Simulation summary

| Crystal | Symmetry | System | Theory | Remark | Result |
|---|---|---|---|---|---|
| gas-phase dissociative electron attachment e⁻ + Si(NH2)(NMe2)3 → Si(NH2)(NMe2)2 + NMe2⁻ | - | - | B2GP-PLYP-D3(BJ)//ωB97X-D3(BJ) | not checked against measurements | 0 K thermochemical limit for the reaction 3.75 eV |
| one Zn adatom on unsupported graphene with a tri-vacancy | - | - | HSE06+rVV10 on r²SCAN+rVV10 geometries | the same calculation in r2SCAN+rVV10 missed its lab check | depth of the deepest binding site below the free-atom energy (positive if bound) 2.83 eV; energy at the most stable site relative to an adatom on the pristine sheet -2.68 eV |
| ordered Hf$_{0.5}$Zr$_{0.5}$O$_{2}$ | Pc, #7 | nitrogen replacing oxygen (NO), polar orthorhombic phase, Hf and Zr in alternate (001) planes, charge +2, spin 1/2, on the O site with 2 Hf and 1 Zr at a mean 2.11 Å, about C1 symmetry, nucleus: O with 1 N at 1.38 Å, 2 Hf at 2.21 to 2.29 Å and 1 Zr at 2.45 Å, 1.38 Å from the atom with the most spin | HSE | - | isotropic ¹⁷O HFCC -13.2 MHz; oxygen-17 anisotropic hyperfine constant b, defined by A∥ = a + 2b -25.3 MHz; nuclear quadrupole coupling constant of ¹⁷O -11.2 MHz; quadrupole asymmetry parameter 0.44; spin density integrated over the atom's Voronoi cell 0.137 electrons; integrated s spin density inside the atomic PAW sphere 0.002 electrons |
| amorphous gallium zinc oxide with an atomic Ga:Zn ratio of 1:5 | - | Zn atom (bonded to 4 O at 1.90 to 2.06 Å) (the lower in coupling of 2 such), undefected host, quenched structure no. 1 | HSE06 on r²SCAN geometries | such values missed their lab check; a learned potential made the glass | QCC C_Q for Zn-67 -26.4 MHz |
| LaF$_{3}$ (0001) | - | reaction La* + 3 F* + CH4(g) → La vacancy + LaF2(CH3)(g) + HF(g) at a top La atom (originally bonded to 9 F), cell area 1.33 nm² | r²SCAN+rVV10 | this method missed its lab check on which materials etch | ΔE$_{rxn}$ per atom removed (overall reaction) 9.17 eV |
| first transition state in the aqueous cleavage of the Al-N bond of [Al(OH)3-NH2]⁻ (a cluster model of AlN in an alkali) by HCl | - | 3 further explicit waters, etchant at 1 mol/L, its parts already together, a path on which the metal first binds the new group; at this point: Al-Cl forms | ωB97M-V/SMD//B3LYP-D4 | - | Wiberg bond order between the central Al and the leaving N 0.40; intrinsic atomic orbital partial charge on the central aluminum atom 1.49 e; IAO atomic charge on the departing N atom -0.82 e; Wiberg bond order (WBO) of the forming aluminum–chlorine bond 0.14 |
| a free-standing (-201) film of 6 cation layers cut from β (C2/m) Ga2O3 | - | indexed on a 12.2 × 3.0 × 5.8 Å cell, 2×1 cell, with 2 × (O replaced by NH) on each face per 45 Å² cell | r²SCAN on r²SCAN+rVV10 geometries | not checked against measurements | surface energy γ (mean of both faces, relative to the crystal and free NH3 and H2O at 0 K) 1.42 J m-2; energy relative to the bulk β (C2/m) phase and free NH3 and H2O at 0 K 331.6 meV per cation; reaction energy relative to the bare film per O replaced by NH, with NH$_{3}$ consumed and H$_{2}$O released (negative if favorable) 0.478 eV |
| MoP | P$\bar{6}$m2, #187 | freestanding (10$\bar{1}$0) thin film (t = 1.68 nm), [1$\bar{2}$10] transport at 300 K, 12 atomic planes, top and bottom surfaces differ, upper one terminated by P | PBEsol + non-self-consistent spin-orbit coupling on rescaled r²SCAN geometries | not checked against measurements | ballistic conductance per unit width for a Fermi level shift of -0.2 eV 12.3 G₀/nm; ballistic conductance per unit width for a Fermi level shift of -0.1 eV 12.4 G₀/nm; ballistic conductance per unit width for a Fermi level shift of +0.1 eV 11.9 G₀/nm; ballistic conductance per unit width for a Fermi level shift of +0.2 eV 11.6 G₀/nm |
| wurtzite ZnO | P63mc | In on Zn's site next to a vacancy of Zn, charge 0, spin 1/2, about C1 symmetry | PBEsol on HSE06 geometries | - | total indium spin population 0.00 electrons; total oxygen spin population 0.87 electrons; total zinc spin population 0.13 electrons |
| beta-Si3N4 | P63/m | Re on Si's site, net spin 1 μB at charge 0 and 0 μB at charge -1 | DD-r²SCAN | such values missed their lab check | photoluminescence linewidth at 0 K for recombination of a conduction-band electron with the defect in charge state 0 0.50 eV; emission FWHM at 0 K for hole capture in charge state -1 0.50 eV |
| gaseous AlCl2(AsH3) | - | name: (arsine)dichloroaluminium | CCSD(T)//ωB97X-D3(BJ) | not checked against measurements | IE_v 7.43 eV; AIE 6.28 eV; vertical electron affinity EA_v 1.17 eV; EA (adiabatic, anion made up of loosely associated fragments) 2.06 eV; vertical photodetachment energy of the anion (loosely associated fragments) 2.92 eV |
| oxidative attack of peracetic acid on the Ge–Sn bond of GeH$_{3}$–SnH$_{3}$ (a cluster mimicking GeSn) in aqueous medium | - | oxidation in a single elementary step, 1 molar etchant, 3 more waters included explicitly | PBE0-D3(BJ)/SMD//B3LYP-D4 | this method missed its lab check; B3LYP-D4 and ωB97M-V disagree, so the saddle may be misplaced | overall free-energy barrier ΔG‡ (25 °C, largest climb from the reactants or any earlier minimum) 117.9 kJ/mol; log10(k$_{Eyring}$/s⁻¹) per bond at 25 °C with 1 mol/L etchant -7.9 |
| hydrogenated amorphous silicon carbonitride (SiCN:H) with 39% H (modelled as Si36N22C28H54) | - | reaction Si-CH3 + H2S → Si-SH + CH4 of one molecule with one Si-CH3 bond, at one 1.88 Å bond picked for a low transition state, with the attacked Si bonded to 1 N and 3 C, and the leaving C to 3 H and 1 Si at angles of 106°, 112° and 116° to the bond | rev-vdW-DF2 on r²SCAN+rVV10 geometries | the same calculation in r2SCAN+rVV10 missed its lab check on reaction energies; the glass is a bond-switching model | overall reaction energy from the separated molecule and glass to the reacted glass and gaseous by-product (negative if exothermic) -0.85 eV |
| a free-standing (111) film of 5 cation layers cut from polar orthorhombic (Pca21) ZrO2 | - | polar axis c, 1×2 cell, with 1 × (F⁻ added on the positive face and O replaced by F on the negative face) per 92 Å² cell | r²SCAN on r²SCAN+rVV10 geometries | not checked against measurements | bulk energy difference ΔE, parent phase minus monoclinic (P21/c) phase 50.0 meV per cation; vacuum level of the positively polarized surface relative to the negatively polarized surface -0.52 eV |
| uncovered Si$_{0.75}$Ge$_{0.25}$(001) growth surface with 2×1 surface symmetry | - | reaction GeH4(g) → GeH3* + H* (dissociative adsorption) at the two atoms of one dimer (bare Si and bare Si), surface supercell of 2.41 nm² | r²SCAN+rVV10 | one random arrangement of the alloy | d(Ge–Si) at the TS (bond formed) 2.95 Å; d(H–Si) at the TS (bond formed) 1.59 Å; TS bond length of the Ge–H bond that is cleaved 1.82 Å; lower bound on the imaginary frequency of the transition state 220 cm⁻¹ |
| reaction Ti(N(CH3)2)(Cp)* → Ti(N(CH3)2)* + (Cp)* on Si/Ti-terminated C54-TiSi2(131) (axes a < b < c) | - | - | rev-vdW-DF2 | this method missed its lab check; a much lower path may exist; the saddle is mainly another motion than the bond's breaking | E$_{TS}$ − E$_{IS}$, with the adsorbed reactant as initial state 2.15 eV |
| diamond (C) | - | substitutional potassium (KC) | r²SCAN | - | nearest-neighbour distance d$_{NN}$ of K (neighbour: C), charge -2 1.91 Å; K dopant offset from the lattice site at q = -2 0.33 Å |
| alpha-quartz SiO$_{2}$ | P3$_{2}$21, #154 | carbon–nitrogen complex (CO–NO), charge 0, spin 1/2, about C1 symmetry, nucleus: Si with 3 O at 1.61 to 1.63 Å and 1 N at 1.76 Å, 2.94 Å from the atom with the most spin | r²SCAN on HSE06 geometries | - | spin density integrated over the atom's Voronoi cell 0.015 electrons |
| clean (110) surface of molybdenum | - | surface Mo atom (bonded to 10 Mo, and to C of the adsorbate; level with the adsorbate-free surface's top heavy atom) beside intact adsorbed imidazole, θ = 0.89 nm⁻² | PBEsol ΔSCF on r²SCAN+rVV10 geometries | its lab check passed, but had no case like this | Mo 3d5/2 core-level binding energy relative to E$_{F}$ (calibrated against one experimental peak) 227.65 eV; binding energy offset of the molybdenum 3d5/2 photoemission peak from the substrate's own peak -0.25 eV |
| Zn and Ti co-doped wurtzite GaN (16.7% and 16.7% of cation sites, respectively) | - | (0001) epitaxial film, 0% biaxial strain, alloy modeled by one Ga$_{32}$Zn$_{8}$Ti$_{8}$N$_{48}$ SQS | r²SCAN+rVV10 | - | mean basal-plane Born effective charge of N (⊥ c) -2.75 e; mean Z*$_{33}$ of N (3 ∥ c) -2.91 e |
| a-InGaZnO (In:Ga:Zn = 2:1:1) | - | Zn atom (bonded to 4 O; 3.98 Å from the defect) at an O vacancy (charge 0; the missing O was bonded to 2 Ga and 1 Zn; nearest metals Ga at 1.4 Å, Ga at 1.5 Å, Zn at 2.1 Å, Ga at 2.8 Å and Ga at 3.7 Å) | r²SCAN | such values missed their lab check; a learned potential made the glass | QCC C_Q for Zn-67 29.2 MHz; η (EFG) 0.04 |
| diamond cubic Si | Fd$\bar{3}$m, #227 | indium–carbon complex (In$_\text{Si}$–C$_\text{i}$), charge 0, spin 1/2, about Cs symmetry, nucleus: Si with 1 C at 1.81 Å and 3 Si at 2.33 to 2.39 Å, 1.81 Å from the atom with the most spin | HSE | sensitive to the k-mesh; rough, as it's sensitive to the k-mesh; the isotropic part lacks core polarization | ²⁹Si HFC A$_{xx}$ (principal value of smallest magnitude) 27.4 MHz; intermediate-magnitude principal value of the ²⁹Si hyperfine tensor 28.9 MHz; ²⁹Si A-tensor eigenvalue of greatest magnitude 31.4 MHz |
| InGaZnO$_{4}$ (amorphous, quench rate = 270 K/ps) | - | In atom (bonded to 5 O at 2.08 to 2.26 Å), undefected host, quenched structure no. 4 | HSE06 on r²SCAN geometries | such values missed their lab check, which had only other elements; a learned potential made the glass | C_Q(¹¹⁵In) -194 MHz |
| (010)-oriented NiSi (Pnma axes, b shortest) with 3.5 fluorine atoms per square nanometer adsorbed on its previously bare surface | - | cell area 1.13 nm² | r²SCAN+rVV10 | the starting surface has a lower form | broken back-bond count per simulation cell 0.0 |
| surface reaction H$_{2}$* + Br* → HBr* + H* on the N/Ti-terminated TiN(100) surface | - | - | harmonic transition-state theory on r²SCAN+rVV10//rev-vdW-DF2 | the same calculation in rev-vdW-DF2 missed its lab check on barriers; freeing the products takes more than this barrier; a reactant or product has no intact minimum | log₁₀(k$_{1}$/s⁻¹), forward step, per site with θ = 1 for each adsorbed reactant, T = 200 °C -8.2; log₁₀(k$_{1}$/s⁻¹), forward step, per site with θ = 1 for each adsorbed reactant, T = 300 °C -4.6; log₁₀(k$_{1}$/s⁻¹), forward step, per site with θ = 1 for each adsorbed reactant, T = 400 °C -2.1 |
| pristine RuAl (110) facet | - | Si atom (in SiH; bonded to H, and to 2 Ru of the surface) of reacted SiH3 (split into SiH (on Ru) and 2 × H (on Ru)), θ = 1.00 nm⁻² | PBEsol ΔSCF on r²SCAN+rVV10 geometries | its lab check passed, but had no case like this; other products may be lower | Si 2p3/2 core-level binding energy relative to E$_{F}$ (calibrated against one experimental peak) 99.37 eV |
| the reaction RuO(cod)* → Ru(cod)* + O* on Ru(0001) | - | cod: 1,5-cyclooctadiene | RPBE//rev-vdW-DF2 | - | E$_{TS}$ − E$_{IS}$, with the adsorbed reactant as initial state 0.31 eV |
| gas-phase protolysis Co(tmeda)Cl2 + CH3OH → Co(tmeda)(CH3O)Cl + HCl | - | tmeda: tetramethylethylenediamine | r²SCAN-D4//ωB97X-D3(BJ) | the same calculation in ωB97M-V missed its lab check on transition metals' reaction enthalpies | ΔH of reaction at 298 K 85.8 kJ/mol |
| gaseous BMe2Cl | - | name: chlorodimethylborane | ωB97M-V//ωB97X-D3(BJ) | not checked against measurements; the ion is at best metastable | EA (adiabatic) -0.48 eV; vertical photodetachment energy of the anion 0.32 eV |
| CdTe | F-43m | perfect screw dislocation, Burgers vector 1/2⟨110⟩, line along ⟨110⟩, core structure: shuffle set, in the middle of a six-membered ring, dipole array with cores 23 Å apart | HSE06 on r²SCAN geometries | not checked against measurements | line energy of the dislocation, sum of core energy and elastic strain energy 0.371 eV/Å |
| wurtzite AlN alloyed with In at 16.7% of cation sites, where In-containing and In-free basal cation planes alternate | - | stress: 0, cell: Al$_{40}$In$_{8}$N$_{48}$, polarization switching: homogeneous, path: via layered hexagonal | HSE06 on r²SCAN+rVV10 geometries | not checked against measurements | polarization switching barrier 333.2 meV per formula unit |
| monoclinic (P21/c) Hf$_{0.5}$Zr$_{0.5}$O$_{2}$ where La and Al occupy 6.25% and 6.25% of the cation sites and compensating vacancies occupy 3.12% of the O sites | - | fully relaxed Hf$_{14}$Zr$_{14}$La$_{2}$Al$_{2}$O$_{62}$ supercell, one special quasi-random structure | r²SCAN+rVV10 | - | ECN of La 6.9; average bond distance of La to its bonded neighbors 2.402 Å; ECN of Hf 6.5; average bond distance of Hf to its bonded neighbors 2.119 Å; ECN of Zr 6.5; average bond distance of Zr to its bonded neighbors 2.139 Å |